First-principles data

Within PET-OMAD-S (machine-learned potential), orthorhombic Y₂Ir₂In (Immm, no. 71) (+1.5% biaxial strain in the (100) plane) is found to have a softest optical mode frequency at q = 0 (negative if unstable) of 85.30 cm-1. monoclinic Cs₂HfCl₄Br₂ (C2/m, no. 12) was studied in PET-OMAD-S (machine-learned potential), where its enthalpy of formation equals -1.98 eV atom⁻¹. Within MACE-MPA-0 (machine-learned potential), trigonal LaPt₂ZnSi₂ (P3̄m1, no. 164) is found to have an elastic stiffness coefficient c44 of 26.75 GPa, a Poisson's ratio (Hill) of 0.388, a vL (polycrystal) of 3.962 km/s, a transverse sound velocity vt of the polycrystalline aggregate of 1.698 km/s and a Debye temperature from elastic constants of 216.8 K. orthorhombic Zr₃Co₆Al₂In (Immm, no. 71) was studied in r2SCAN+rVV10, where its net magnetization equals 0.25 Bohr magnetons per atom. monoclinic Hf₃ZrGe₄ (Cm, no. 8) was studied in r2SCAN, where its volume equals 18.3 Å^3/atom. Within PET-OMat-S (machine-learned potential), orthorhombic CuBiTiS₄ (Imma, no. 74) is found to have a volume of 21.2 Å^3/atom. AgHgPS4 (Pc) was studied in r2SCAN, where its electron effective mass m* equals 0.31 m_0. PbBrI (R-3m) (at 1 GPa) was studied in LDA, where its softest optical mode frequency at q = 0 (negative if unstable) equals 23.02 cm-1. W4PdSi5 (P4/mmm) was studied in vdW-DF-C09 (remark: doubtful: it includes the strain energy of another functional's geometry), where its enthalpy of formation equals -0.01 eV atom⁻¹. cubic W₂MoRu (Fm3̄m, no. 225) was studied in vdW-DF-C09, where its elastic stiffness coefficient c44 equals 123.2 GPa, its Poisson's ratio (Hill) equals 0.355, its vL (polycrystal) equals 5.353 km/s, its transverse sound velocity vt of the polycrystalline aggregate equals 2.540 km/s and its Debye temperature from elastic constants equals 343.3 K. Sr6Te2S3Se (C2) was studied in r2SCAN+D3(BJ)-ATM, where its volume equals 31.0 Å^3/atom. SrRu2GeP (I4mm) was studied in r2SCAN, where its volume equals 18.4 Å^3/atom.